Calculated properties

[HSE06] wurtzite AlN (P63mc), Li on Al's site, charge +1, spin 3/2, about C3v symmetry, nucleus: Li with 4 N at 2.01 to 2.10 Å, part of the defect, 2.09 Å from the atom with the most spin: principal ⁷Li hyperfine value (smallest in size) = -0.91 MHz, principal ⁷Li hyperfine value (middle in size) = -0.91 MHz, principal ⁷Li hyperfine value (largest in size) = -4.14 MHz
[DD-RSH-CAM] cubic Sc2O3 (Ia-3), Re on Sc's site, on the 8a site with 6 O neighbours at a mean 2.12 Å: distance from the Re atom to its nearest neighbour, O (charge -2) = 2.24 Å, displacement of the Re atom from the lattice site (charge -2) = 0.21 Å
[r²SCAN] V_O + 2 H near the a-La2O3/a-SiO2 interface, a-La2O3 side of interface 1, d = 1.8 Å (remark: one site in one model; a nearby site is lower; a lower state of another sort isn't counted; includes a wider rearrangement of the stack; not checked against measurements): binding energy (positive if bound) relative to 2 free H atoms (charge +1 before and after) = 5.61 eV
[r²SCAN] sapphire (aluminum oxide), Al-site C (C_Al), q = -1: distance from C to O (the nearest O) = 1.26 Å, stretching force constant between C and O (the nearest O) = 39.0 eV/Å², distance from C to O (the 2nd nearest O) = 2.00 Å, stretching force constant between C and O (the 2nd nearest O) = -0.3 eV/Å², distance from C to O (the 3rd nearest O) = 2.19 Å, stretching force constant between C and O (the 3rd nearest O) = 0.5 eV/Å²
[rev-vdW-DF2] SiH2Cl2 adsorbate on a C54-type TiSi2(111) slab with Si termination and 4.4 preadsorbed CH3CH(CH3)O per nm², periodic surface cell of 1.36 square nanometres (remark: the surface itself rearranges; the layer rearranges into a lower form than its reference; an adsorbed state may be short-lived; the search may have missed a lower arrangement of the layer): longest Cl-Si bond length within the adsorbate = 2.06 Å, Si-H bond length within the adsorbate = 1.48 Å
[ωB97M-V//r2SCAN+rVV10] sixfold-coordinated site on the α-AlF3 (01-12) surface, reaction Al(CF3COO)* + 2 F* → Al vacancy + AlF2(CF3COO)(g) at a top Al atom (originally bonded to 6 F), in-plane supercell area: 1.92 nm2 (remark: not checked against measurements): desorption energy of the etch product = 6.39 eV
[r²SCAN] osmium (P63/mmc, #194), K impurity (remark: this method missed its lab check on differences between solutes): equilibrium activation energy of diffusion by vacancies, from its most stable site = 4.90 eV
[r²SCAN] amorphous ternary oxide containing indium and gallium in a mole ratio of 3 to 1, O atom (bonded to 3 In; 3.47 Å from the defect) at interstitial H (charge -1; as H on metal; nearest metals In at 1.8 Å, In at 2.3 Å, Ga at 2.4 Å, Ga at 2.6 Å and Ga at 2.9 Å) (remark: not checked against measurements; a learned potential made the glass; it may ionize in a larger cell; usually not the lowest form at this charge; without the cell's charged background, about 0.2 eV higher per unit of positive charge; with the core hole its sign may differ): initial-state O 1s binding-energy shift (relative to its element's mean in the defect-free film) = -0.64 eV, initial-state O 1s binding-energy shift (relative to the same atom without the defect) = -0.08 eV
[HSE06] amorphous HfO2 film on amorphous In3GaZn2O8, In atom (bonded to 5 O at 2.05 to 2.32 Å and 1 H at 2.13 Å; bonded to the added H; 3.3 Å into the amorphous In3GaZn2O8 from the interface) at an O vacancy with added 2 H (charge +2; 1.3 Å into the amorphous In3GaZn2O8 from the interface) in a stack (remark: one small model of the interface): intrinsic-atomic-orbital (IAO) charge of In (ground state) = 1.16 e
[r2SCAN+rVV10] monoclinic As2Se3 (P21/c), Ni on As's site, on the 4e site with 3 Se neighbours at a mean 2.42 Å: Bader charge of the Ni atom (defect charge 0) = 0.57 e, Bader charge of the Ni atom (defect charge -1) = 0.63 e, Bader charge of the Ni atom (defect charge -3) = 0.31 e
[HISS] beta-silicon nitride (P63/m, #176), Si-site C complexed with Si-site B (C_Si–B_Si), net spin moment: 1 μB for charge 0, 0 μB for charge -1, metastable defect configuration for charge -1 (remark: the pair isn't bound at some charges): mass-weighted displacement ΔQ between the charge states (0/-1) = 1.12 amu^½ Å, largest displacement of an atom between the charge states (0/-1) = 0.12 Å
[r²SCAN] Co substituting for Ti at the coincidence interface of C54 TiSi2(001) with Ti-terminated TiN(111), substituting on the most compressed Ti site, one solute atom per 1.38 nm², matched at 7:19 surface cells, rotated by 4.2°, TiN strained by -3.1% and -3.6%, with a the shortest axis and c the longest (remark: not checked against measurements; an idealized interface, with no sites tried inside the TiN; the host has moments that may be an artifact; the interface was relaxed in a higher electronic state): segregation energy from a substitutional site in bulk TiSi2 (negative if bound) = -0.46 eV
[r²SCAN] amorphous In-Ga-Zn oxide (In:Ga:Zn = 1:4:1), Zn atom (bonded to 4 O; 2.44 Å from the defect) at interstitial H (charge +1; as a hydroxyl; nearest metals Ga at 2.4 Å, Ga at 2.4 Å, Zn at 2.4 Å, Ga at 2.8 Å and Zn at 3.1 Å) (remark: not checked against measurements; a learned potential made the glass; without the cell's charged background, about 0.2 eV higher per unit of positive charge; with the core hole its sign may differ): initial-state Zn 1s binding-energy shift (relative to its element's mean in the defect-free film) = 0.64 eV, initial-state Zn 1s binding-energy shift (relative to the same atom without the defect) = 0.15 eV
[HSE06+D3(BJ)//r2SCAN+rVV10] a 6-atom Zn cluster on bare Ge(100), with buckled dimers (p(2×2)), unreacted with the surface (remark: the same calculation in r2SCAN+rVV10 missed its lab check; may include a change of the surface itself; an atom lies within the surface): energy of the heaped or upright form less the flat-lying form = 0.72 eV
[LAK on r2SCAN geometries] amorphous oxide with a metal composition of In:Ga:Zn = 1:3:2, Ga atom (bonded to 4 O; 3.76 Å from the defect) at interstitial H (charge -1; as H on metal; nearest metals Ga at 1.8 Å, In at 1.9 Å, Ga at 3.1 Å, Ga at 3.3 Å and Ga at 3.3 Å) (remark: such values missed their lab check; a learned potential made the glass; usually not the lowest form at this charge; includes a lasting rearrangement of the glass): quadrupole coupling C_Q of ⁷¹Ga = -16.5 MHz
[ωB97X-D3(BJ)] product complex of the gas-phase protolysis MgCp2 + HCl → MgCpCl + CpH, calculated as a singlet: entropy at 298 K and 1 bar relative to the separated reactants = -103.6 J/(mol K), total Hirshfeld charge on the first reactant's atoms = 0.33 e